{"compound": "SnB4O7", "space_group": "Pmn21", "method": "MS-B86bl", "computed widest band gap in the vicinity of the Fermi level [eV]": 3.793, "computed energy separation between the highest filled and lowest empty states [eV]": 3.793}
{"compound": "SnPtSe4", "space_group": "C2/m", "system": "freestanding sheet, 1-layer", "method": "rev-vdW-DF2", "hole effective mass mh* harmonically averaged over directions [m_0]": 0.422}
{"compound": "CsRbBa2AsSb", "space_group": "P4mm", "method": "LDA", "computed energy gap [eV]": 0.48}
{"compound": "Zr5Ni3", "space_group": "P-4m2", "method": "PBEsol", "N(E) within ~0.4 eV of EF [states/eV per atom]": 0.997}